| Crystal | Case | Theory | Remark | ⁷¹Ga QCC (C_Q) [MHz] | ηQ |
|---|---|---|---|---|---|
| low-density amorphous InGaZnO4 (4.75 g/cm³) | Ga atom (bonded to 4 O; 3.32 Å from the defect) at an O vacancy (charge +2; the missing O was bonded to 3 In; nearest metals In at 2.2 Å, In at 2.3 Å, In at 2.6 Å, Ga at 3.3 Å and Zn at 3.7 Å) | DFT-r2SCAN | such values missed their lab check; a learned potential made the glass; includes a lasting rearrangement of the glass | -10.0 | 0.66 |